We ran PBEsol on tetragonal barium peroxide (under uniaxial strain of +2% in the [100] direction) and found that its strain energy per atom is 1.803 meV/atom and its longitudinal stress in uniaxial tension (+) or compression (−) is 1.964 GPa. When vacancy-ordered double perovskite cesium hexachloroplatinate (Fm-3m) (under uniaxial strain of +0.5% in the [111] direction) is calculated with PET-MAD-S 1.6 (machine-learned potential), the strain energy per atom is 0.042 meV/atom and the longitudinal stress in uniaxial tension (+) or compression (−) is 0.090 GPa. When orthorhombic ordered K0.5Na0.5BiHf2O6 (Pmm2) (under biaxial strain of +0.5% in the (100) plane) is calculated with SevenNet-l3i5 (machine-learned potential), the strain energy per atom is 0.531 meV/atom and the mean biaxial stress (tension positive) is 1.181 GPa. When rhombohedral ordered Sn0.1Ge0.1Si0.8 (R3m) (under biaxial strain of -0.75% in the (0001) plane) is calculated with PBE, the strain energy per atom is 1.314 meV/atom and the mean biaxial stress (tension positive) is -1.218 GPa. We ran SevenNet-0 (machine-learned potential) on rhombohedral InAlZnO4 (R3m) (under biaxial strain of +2% in the (0001) plane) and found that its strain energy per atom is 6.882 meV/atom and its mean biaxial stress (tension positive) is 4.602 GPa. When trigonal HfV5CN5 (P3m1) (under biaxial strain of -3.6% in the (0001) plane) is calculated with MACE-MPA-0 (machine-learned potential), the strain energy per atom is 31.49 meV/atom and the mean biaxial stress (tension positive) is -15.53 GPa. We ran PET-MAD-S 1.6 (machine-learned potential) on MgTi11Si8 (P4/m) (-1.6% biaxial strain in the (001) plane) and found that its strain energy per atom is 6.745 meV/atom and its mean biaxial stress (tension positive) is -4.537 GPa. We ran rigid-ion Morse (force field) on trigonal ordered Ge0.25Si0.75O2 (P3) ((0001) plane strained biaxially by +2.4%, remaining dimensions unchanged) (remark: doubtful) and found that its strain energy per atom is 9.643 meV/atom and its mean biaxial stress (tension positive) is 4.070 GPa. When B4 magnesium oxide (under biaxial strain of -3% in the (11-20) plane) is calculated with MACE-MPA-0 (machine-learned potential), the strain energy per atom is 10.37 meV/atom and the mean biaxial stress (tension positive) is -4.160 GPa. When monoclinic GaScO3 (Cm) (applied [001]–[010] shear of +1.8%) is calculated with PET-OMAD-S (machine-learned potential), the strain energy per atom is 0.711 meV/atom and the τ is 1.112 GPa. When Ti4Ru5Ni (P4/mmm) (-1% biaxial strain in the (110) plane) is calculated with PET-OMat-S (machine-learned potential), the strain energy per atom is 3.288 meV/atom and the mean biaxial stress (tension positive) is -3.809 GPa. When trigonal ordered MoS1.25Se0.75 (P3m1) ((0001) plane strained biaxially by +2.4%, remaining dimensions unchanged) is calculated with PET-OMat-S+D3(BJ) (machine-learned potential), the strain energy per atom is 15.80 meV/atom and the mean biaxial stress (tension positive) is 5.577 GPa. We ran MACE-MPA-0+D3(BJ) (machine-learned potential) on trigonal In9Al2GaTe3Se9 (P31m) (under biaxial strain of -1% in the (0001) plane) and found that its strain energy per atom is 1.577 meV/atom and its mean biaxial stress (tension positive) is -0.849 GPa. We ran PET-OMAD-S (machine-learned potential) on rhombohedral PtCu4Al2 (R3m) (ε = +1.6% along [0001], all other strain components zero) and found that its strain energy per atom is 2.329 meV/atom and its longitudinal stress in uniaxial tension (+) or compression (−) is 3.455 GPa. When Na3AgO (Pm-3m) (-1.6% biaxial strain in the (001) plane) is calculated with MACE-MPA-0 (machine-learned potential), the strain energy per atom is 2.162 meV/atom and the mean biaxial stress (tension positive) is -1.051 GPa. We ran PET-OMAD-S+D3(BJ) (machine-learned potential) on monoclinic Ge2SiN4 (Pm) (ε = +2% along [010], all other strain components zero) and found that its strain energy per atom is 6.055 meV/atom and its longitudinal stress in uniaxial tension (+) or compression (−) is 8.292 GPa. When zinc-blende aluminum phosphide (F-43m) (under uniaxial strain of -0.8% in the [110] direction) is calculated with PBEsol+D3, the strain energy per atom is 0.501 meV/atom and the longitudinal stress in uniaxial tension (+) or compression (−) is -0.986 GPa. We ran MACE-MPA-0 (machine-learned potential) on monoclinic ordered Sn0.5Si0.5O2 (C2) ((010) plane strained biaxially by +3%, remaining dimensions unchanged) and found that its strain energy per atom is 4.894 meV/atom and its mean biaxial stress (tension positive) is 1.263 GPa. We ran vdW-DF-cx on trigonal BiSbTe2 (P3m1) (under biaxial strain of -3.6% in the (0001) plane) (remark: doubtful) and found that its strain energy per atom is 18.47 meV/atom. We ran PET-OMat-S+D3(BJ) (machine-learned potential) on trigonal ZrS2 (zirconium disulfide) (P-3m1) ((0001) plane strained biaxially by -1.5%, remaining dimensions unchanged) and found that its strain energy per atom is 4.602 meV/atom and its mean biaxial stress (tension positive) is -2.367 GPa. We ran SevenNet-l3i5 (machine-learned potential) on rhombohedral Sb2B3N5 (R3m) (ε = +2% along [0001], all other strain components zero) and found that its strain energy per atom is 5.999 meV/atom and its longitudinal stress in uniaxial tension (+) or compression (−) is 9.437 GPa. When orthorhombic ordered In0.8Ga0.2P0.4As0.6 (Imm2) (under biaxial strain of +3% in the (100) plane) is calculated with r²SCAN+rVV10, the strain energy per atom is 18.58 meV/atom and the mean biaxial stress (tension positive) is 3.652 GPa. We ran MACE-MPA-0 (machine-learned potential) on rhombohedral CoNi4Si10 (R-3m) (under uniaxial strain of -3% in the [0001] direction) and found that its strain energy per atom is 7.701 meV/atom and its longitudinal stress in uniaxial tension (+) or compression (−) is -6.367 GPa. We ran PET-OMAD-S (machine-learned potential) on trigonal Na2LiF3 (P-3m1) ((0001) plane strained biaxially by +2%, remaining dimensions unchanged) and found that its strain energy per atom is 3.237 meV/atom and its mean biaxial stress (tension positive) is 2.295 GPa.